Simulation summary

Q: What does PET-OMAD-S+D3(BJ) (machine-learned potential) give for Sb4Se3 (R-3m) ((0001) plane strained biaxially by -1.5%)?
A: The energy relative to the unstrained cell is 1.633 meV/atom and the mean in-plane stress, positive in tension is -0.686 GPa.

Q: What does MS-B86bl give for PdCo3GeSi3 (R3) (at 10 GPa)?
A: The volume is 11.2 Å³ per atom.

Q: What does GGA-PBEsol give for In5PAs4 (I4/mmm)?
A: The energy of formation is -0.05 eV per atom.

Q: What does r²SCAN give for Pb3MnBi2O9 (P-3m1) (lattice parameters set to Ba3MnBi2O9 values)?
A: The mean distance to the nearest neighbour is 2.175 Å and the mean distance from the Pb site to its 12 nearest neighbours is 2.974 Å.

Task: estimate the GGA-PBEsol result for PbCd3S4 (Pm).
Answer: hole mass (harmonic mean over directions) 0.842 m_e and median energy of the optical transitions 4.815 eV

Task: estimate the BEEF-vdW result for 1T''-vanadium(IV) telluride (C2/m).
Answer: volume 25.7 Å³ per atom

Task: estimate the SevenNet-l3i5 (machine-learned potential) result for Co4PdCu (P-6) (uniaxial [11-20] strain of +1.6%).
Answer: volume 11.9 Å³ per atom

Task: estimate the r²SCAN result for La4AgPdSn8 (Cm).
Answer: density of states within about 0.4 eV of the Fermi level 0.352 states/eV per atom